With hybrid DFT (HSE06), we obtain for the Sb 3d5/2 core level of NaBeSb [P63/mmc] a binding energy from the valence band top of 524.36 eV.
Calculations on omega-phase titanium with DFT (r2SCAN) yield a rms displacement at 298 K (Ti, c) of 0.072 Å and a rms displacement at 298 K (Ti, perpendicular to c) of 0.079 Å.